{"compound": "isolated slab with 6 metal-atom layers built from bulk P21/c HfO2 in the (001) orientation", "system": "2×1 cell, bare, doped with 1 Ba for Hf and 1 O vacancy per 53 Å² cell, dopants in the outermost cation layer", "method": "LDA on r²SCAN+rVV10 geometries", "remark": "not checked against measurements; includes a lasting rearrangement of the host", "solution energy per Ba, taking up rock-salt BaO and giving off monoclinic HfO2 [eV per Ba]": -2.161, "change in the vacuum level difference across the slab relative to the undoped slab (surface closer to the dopants minus surface farther away) [eV]": -1.78}
{"compound": "ScF3(100) surface at a six-coordinate site", "system": "reaction Sc* + 3 F* + 2 H(Me2amd)(g) → Sc vacancy + ScF(Me2amd)2(g) + 2 HF(g) (Me2amd = N,N'-dimethylacetamidinate) at a top Sc atom (originally bonded to 6 F), 1.62 nm² cell", "method": "ωB97M-V//r²SCAN+rVV10", "remark": "r2SCAN+rVV10 missed its lab check on which materials etch; includes a rearrangement of the surface; the vacancy's form may be peculiar to r2SCAN+rVV10", "ΔE_rxn per atom removed (overall reaction) [eV]": 4.95}
{"compound": "amorphous InZnO_x (In/Zn = 2/1)", "system": "O atom (bonded to 2 In and 2 Zn at 1.95 to 2.51 Å), defect-free, quenched sample 7", "method": "LAK on r²SCAN geometries", "remark": "such values missed their lab check; a learned potential made the glass", "C_Q(¹⁷O) [MHz]": 2.27}
{"compound": "4H-silicon carbide", "system": "arsenic interstitial, 4H polytype, neutral, 1 unpaired electron, 1e20 defects/cm³, averaged over directions", "method": "HSE06 (partly with r²SCAN force constants) + T-matrix and Boltzmann transport", "remark": "the same calculation in r2SCAN missed its lab check; leaves out scattering by the defect's spin or reorientation; from a small supercell, whose images affect the defect strongly", "300 K lattice thermal conductivity with phonon MFPs boundary-limited to 20 nm [W/m·K]": 21.6, "300 K lattice thermal conductivity with phonon MFPs boundary-limited to 100 nm [W/m·K]": 40.1, "300 K lattice thermal conductivity with phonon MFPs boundary-limited to 1000 nm [W/m·K]": 64.4}
{"compound": "vacancy-compensated Zn-doped Pca2₁ Hf0.5Zr0.5O2, Zn on 3.12% of cation sites and vacancies on 1.56% of O sites", "system": "(111) film at +2% biaxial strain, one quasi-random Zr16Hf15ZnO63 cell, uniform polarization reversal through the tetragonal structure", "method": "DFT-r2SCAN", "remark": "the same calculation in r2SCAN+rVV10 missed its lab check; the tetragonal structure is distorted; real films switch at far lower fields", "Ec (intrinsic, max. path slope, forward) [MV/cm]": 9.2, "Ec,int from the path's maximum slope, backward direction [MV/cm]": 6.0}
{"compound": "a Ge dangling bond (backed by three Ge) with added F near the interface of GeO2 on Ge(001)", "system": "1.5 Å into the Ge from interface 2", "method": "HISS", "remark": "one site in one model; the site was built around H, so may be tight; a lower structure may be missing; not checked against measurements", "passivation reaction energy ΔEr (products minus reactants, F2 molecules as the atom reservoir, EF at mid-gap of Ge) [eV]": -3.83, "passivation reaction energy ΔEr (products minus reactants, HF source, 1/2 H2 by-product, EF at mid-gap of Ge) [eV]": -0.78}
{"compound": "a-HfO2 functionalized with OH at 6.7 groups/nm²", "system": "surface O atom (bonded to H and Hf, and to Si of the adsorbate; 0.1 Å below the adsorbate-free surface's top heavy atom; one of 2 alike) beside intact adsorbed SiBr4, coverage 0.84 per nm²", "method": "r²SCAN ΔSCF on r²SCAN+rVV10 geometries", "remark": "its lab check passed, but had no case like this; one small patch, and a learned potential made the glass; at best metastable, as a reacted form is lower", "O 1s BE (vs. E_vac of the adsorbate-free surface, one-point calibration to experiment) [eV]": 537.00, "oxygen 1s core-electron binding energy shift (ΔCEBE) from the same level in the substrate [eV]": 2.65, "O 1s BE shift from the substrate line (initial-state part only) [eV]": 1.47, "final-state (screening) contribution to the O 1s binding energy shift from the substrate line [eV]": 1.18}
{"compound": "RhCl(PF3)(a) → Rh(PF3)(a) + Cl(a) on the Rh(100) facet", "method": "r²SCAN+rVV10//rev-vdW-DF2", "remark": "the same calculation in rev-vdW-DF2 missed its lab check", "forward barrier Ea,fwd, referenced to the adsorbed reactant [eV]": 0.06}
{"compound": "gallium nitride", "system": "vacancy on the gallium sublattice next to a scandium atom occupying a gallium lattice site, charge -1, spin 1, about Cs symmetry, nucleus: Sc with 4 N at 1.97 to 2.16 Å, part of the defect, 4.56 Å from the atom with the most spin", "method": "DFT-HSE06", "remark": "transition-metal guests' couplings missed their lab check", "isotropic ⁴⁵Sc hyperfine coupling constant A_iso [MHz]": -0.57, "anisotropic hyperfine constant b of ⁴⁵Sc (A∥ = a + 2b) [MHz]": 0.59}
{"compound": "dissociation of adsorbed HCHO into adsorbed HCO and H on PF3-precovered Ir(111) (2.9 PF3 per nm²)", "system": "1.03 nm² cell", "method": "harmonic transition-state theory on rev-vdW-DF2", "remark": "this method missed its lab check on clean surfaces' barriers; any barrier to entering the layer is left out; the saddle is mainly another motion than the bond's breaking", "common logarithm of the reaction probability per surface collision from the gas phase at 300 °C, layer blocking not included": 0.0}
{"compound": "regular Si-O bond in the near-interface region of SiO2 on the (1-100) surface of GaN", "system": "1.3 Å into the amorphous SiO2 from interface 1, total charge 0, reaction: Si-O + HF → Si-F + H-O", "method": "DFT-HSE06", "remark": "one path at one site in one model; an end point may not be fully relaxed; not checked against measurements", "EIS relative to neutral site + HF(g) [eV]": 0.16, "apparent reaction barrier measured from the isolated neutral site and gaseous HF [eV]": 1.85, "final-state energy on the reaction path, measured from the unreacted neutral site and isolated HF [eV]": 1.12}
{"compound": "hydroxylated bixbyite In2O3(111) surface with 3.4 bridging OH groups per nm²", "system": "S atom (in SH; bonded to H, and to 2 In of the surface) of the adsorbed product of the step OH* + H2S → SH* + H2O, coverage 0.56 per nm²", "method": "HSE06 ΔSCF on r²SCAN+rVV10 geometries", "remark": "not checked against measurements; the product may have lower forms", "EB(S 2p3/2) − EB(S 2p3/2 of S bonded to 2 H in gas-phase H2S) [eV]": -3.73}
{"compound": "aluminum nitride", "system": "vacancy on the nitrogen sublattice next to a calcium atom occupying an aluminum lattice site, net spin 1 μB at charge +1 and 0 μB at charge 0", "method": "DFT-r2SCAN", "remark": "such energies were too low in their lab check", "vertical emission energy for radiative electron capture at charge state +1 [eV]": 2.33, "vertical photoionisation energy for electron release from charge state 0 [eV]": 4.72, "vertical transition energy for radiative hole capture, initial charge state 0 [eV]": 0.18, "vertical photoionization energy for hole emission from charge state +1 [eV]": 2.57}
{"compound": "alpha-alumina", "system": "lanthanum atom occupying an aluminum lattice site next to a hafnium atom occupying an aluminum lattice site, charge 0, spin 1/2, about C3 symmetry, nucleus: O with 4 Al at 1.85 to 1.99 Å, 3.49 Å from the atom with the most spin, mean of 3 alike", "method": "r²SCAN on HSE06 geometries", "eQV_zz/h at the ¹⁷O nucleus [MHz]": 2.16, "Voronoi spin population of the atom [electrons]": 0.005}
{"compound": "additional F atom in a-Ti42C17N41", "system": "in one cell, at the most stable site, with nearby atoms Ti 2.01, Ti 2.07, Ti 2.26 Å away, without zero-point energy", "method": "RPBE on rescaled r²SCAN geometries", "remark": "not checked against measurements; the glass itself settled at a site, which makes this unsure; a most stable site has a host atom moved to another place, and a lower one may have been missed; a learned potential made the glass", "lowest site solution energy per atom referenced to gaseous F2 [eV]": -3.79}
{"compound": "O_3≡Si• dangling-bond centre near the interface of nitrided SiO2 on Si0.75Ge0.25(110) strained to Si", "system": "6.1 Å into the amorphous SiO2 from interface 1, total charge +1, reaction: Si-H + H on an anion → bare Si + H2", "method": "DFT-HSE06", "remark": "one path at one site in one model; this method missed its lab check", "E(initial) − E(neutral DB) − E(H2, gas) − E(hole at Si0.75Ge0.25 VBM) [eV]": -0.71, "transition state energy (ETS) with respect to the isolated neutral DB, gaseous H2 and a hole at the Si0.75Ge0.25 valence band edge [eV]": -0.16, "energy of the final state with respect to the bare neutral dangling bond, a free H2 molecule and a hole at the Si0.75Ge0.25 valence band maximum [eV]": -0.31}
{"compound": "otherwise H-covered diamond(110)", "system": "reaction H(g) + Cl* → HCl(g) (abstraction by a radical) at a surface C atom, a neighbouring C bears H, 1.07 nm² cell", "method": "RPBE//r²SCAN+rVV10", "remark": "r2SCAN+rVV10 missed its lab check on barriers; no saddle was found", "Ea,overall incl. desorption (largest energy increase from any state to a later one) [eV]": 0.00}
{"compound": "cleavage of the Al–N bond by HF in water for the AlCl2(H2O)-NH2 cluster model of AlN", "system": "3 further explicit waters, etchant at 1 mol/L, a path on which the metal first binds the new group", "method": "ωB97M-V/SMD//B3LYP-D4", "remark": "this method missed its lab check; includes the metal's uptake of water; the metal may hold too few waters", "ΔG of the reactant complex vs. separated reactants (25 °C) [kJ/mol]": -20.1, "Gibbs free energy of the first transition state (Al-F bond formation) relative to the separated reactants at 25 °C [kJ/mol]": 36.1, "G(intermediate) − G(separated reactants) at 25 °C (bond intact, new non-aqua ligand on the metal) [kJ/mol]": -48.8, "free-energy change from the separated reactants to the second transition state (Al–N bond scission accompanied by hydrogen transfer) at 25 °C [kJ/mol]": 8.6, "free energy of the product complex with respect to the isolated reactants at 25 °C [kJ/mol]": -45.5}
{"compound": "thermal ALD of ScSi on Sc/Si-terminated ScSi(010) (axes c < a < b) from Sc(N(CH3)2)3, then SiH2I2", "system": "doses: 10 Pa for 2 s then 100 Pa for 10 s, with 5 s purges", "method": "a mean-field microkinetic model on rev-vdW-DF2 (worse than guessing on published processes)", "remark": "this model missed its lab check; the model has no silicide that is richer in Si; growth from the precursor alone may be false; the model has no sink for the precursor's carbon, so any that stays limits growth; some by-products' volatility is assumed; saturation is unsure, as dense layers rebuild the surface; no growth of ScSi, with solid C favoured; that may be false, as this functional puts deposition too far uphill; not yet steady", "net per-cycle Sc growth at 400 °C [atoms/nm²]": 0.018}
{"compound": "single gold atom adsorbed on a suspended WSi2N4 monolayer", "method": "rev-vdW-DF2", "favored charge state with the Fermi energy at the gap centre [e]": -1}
{"compound": "beta-gallium oxide", "space_group": "No. 12", "system": "antimony atom occupying a gallium lattice site, charge +1, spin 1/2, on the Ga site with 6 O at a mean 2.00 Å, about Cs symmetry, nucleus: O with 2 Ga at 1.85 Å and 1 Sb at 2.07 Å, 2.07 Å from the atom with the most spin", "method": "DFT-HSE06", "remark": "this charge is never the stable one", "p-orbital spin population in the atom's PAW sphere [electrons]": 0.067}
{"compound": "amorphous InGaO_x (In/Ga = 1/1)", "system": "In atom (bonded to 5 O and 1 H; to 6 O without the defect; 2.01 Å from the defect) at an O vacancy holding one H (charge -1; as H on metal; the missing O was bonded to 2 In and 2 Ga; nearest metals Ga at 1.9 Å, In at 2.1 Å, In at 2.2 Å, Ga at 2.3 Å and Ga at 3.6 Å)", "method": "DFT-r2SCAN", "remark": "such values missed their lab check, which had only other elements; a learned potential made the glass; metals trap two of the electrons, and in HSE06 such forms are almost never as stable as charge +1", "¹¹⁵In quadrupolar coupling constant C_Q [MHz]": -189, "asymmetry parameter of the nuclear quadrupole interaction": 0.82}
{"compound": "amorphous GaZnO_x (Ga/Zn = 5/1)", "system": "O atom (bonded to 2 Ga and 1 Zn at 1.82 to 2.28 Å), defect-free, quenched sample 5", "method": "r²SCAN with semicore states", "remark": "such values missed their lab check; a learned potential made the glass", "C_Q(¹⁷O) [MHz]": 4.95}
{"compound": "MgZnO2 (Pmc21) with Zr on 12.5% of the Mg sites (2.6×10²¹ cm⁻³)", "system": "ordered alloy, periodic array of neutral dopants, at the undoped r2SCAN lattice, site symmetry m, no spin-orbit coupling", "method": "TASK on r²SCAN geometries", "remark": "not checked against measurements; the host is distorted throughout the cell; another form is close in energy, and other methods may prefer it", "shift of the lowest VBM sublevel (doped − undoped) [eV]": -0.472, "share of the valence-band-edge spectral weight in the lowest split level [%]": 31, "energy shift upon doping of the second-lowest component of the split valence band maximum [eV]": -0.020, "weight of the second-lowest split VBM level in the spectral function [%]": 42}
{"compound": "face-centered cubic cobalt", "system": "yttrium on a lattice site", "method": "RPBE", "remark": "this method missed its lab check", "hydrostatic strain-induced shift in formation energy at ΔV/V = -1.5% [meV]": 265, "hydrostatic strain-induced shift in formation energy at ΔV/V = +1.5% [meV]": -260, "ΔEf at -2% biaxial strain in the (111) plane [meV]": 510, "ΔEf at +2% biaxial strain in the (111) plane [meV]": -507, "ΔEf at -1% strain under uniaxial stress along [100] [meV]": 47, "ΔEf at +1% strain under uniaxial stress along [100] [meV]": -48}
{"compound": "hafnium carbide", "space_group": "No. 225", "system": "diffusion of interstitial lithium", "method": "DFT-r2SCAN", "remark": "not checked against measurements", "migration barrier in all three dimensions [eV]": 1.60, "transition-state solution energy of Li, highest saddle, vs. elemental bulk Li [eV]": 5.17}
{"compound": "isolated Hf(ads) at step B (triangular microfacet) of Au(111)", "method": "RPBE", "remark": "the same calculation in r2SCAN+rVV10 missed its lab check on barriers; it may sink or react before it hops", "diffusion barrier for hops on the terrace above the step [eV]": 0.073}
{"compound": "the reaction SiN(CH3)2* → N(CH3)2* + Si* on Ru/Si-terminated CsCl-type RuSi(110) precovered with 14.4 Si per nm²", "system": "0.97 nm² cell", "method": "harmonic transition-state theory on RPBE//rev-vdW-DF2", "remark": "the surface itself rearranges", "log10(kf/s⁻¹) at 200 °C": 3.8, "log10(kf/s⁻¹) at 300 °C": 5.3, "log10(kf/s⁻¹) at 400 °C": 6.3}
{"compound": "α-cristobalite SiO2(101) with 4.9 single silanols per nm²", "system": "reaction Ga-O-H* + SiH3(NiPr2) → Ga-O-SiH3* + HNiPr2 (next cycle's ligand exchange; following O-H* + GaMe3 → O-GaMe2* + CH4 and then O-GaMe2* + H2O → O-GaMe(OH)* + CH4 and then O-GaMe(OH)* + H2O → O-Ga(OH)2* + CH4; the grafted Ga is bonded to one O and one OH of the surface), 1.63 nm² cell", "method": "r²SCAN+rVV10", "remark": "the reference surface relaxed to a lower form; the starting fragment isn't quite the equation's", "d(Si–O) of the new bond in the product [Å]": 1.63, "d(H–O) of the new bond in the product [Å]": 0.96}
{"compound": "the gas-phase abstraction RuF5 + CH3 → RuF4 + CH3F", "method": "PW6B95-D3(BJ)//ωB97X-D3(BJ)", "remark": "the same calculation in ωB97M-V missed its lab check on activation energies", "activation enthalpy at 298 K (from separated reactants, quintet path) [kJ/mol]": -31.3}
{"compound": "cobalt monosilicide", "space_group": "No. 198", "system": "hydrogen interstitial, most stable site, H next to 3 Co and 3 Si, H taken from H2 gas", "method": "DFT-r2SCAN", "remark": "not checked against measurements", "solution energy without ZPE correction [eV]": 0.88, "E_sol (with ZPE) [eV]": 0.96}
{"compound": "AlPt", "space_group": "No. 198", "system": "freestanding (100) thin film (t = 0.73 nm), 6 atomic layers, both faces Al/Pt-terminated and cut 0.92 Å above the next Al/Pt layer, with 4.2 O atoms/nm² adsorbed in an ordered layer on the top face", "method": "DFT-r2SCAN", "remark": "not checked against measurements", "energy of adsorption per oxygen atom from 1/2 O2, negative when bound, neglecting zero-point vibrations [eV]": -2.82}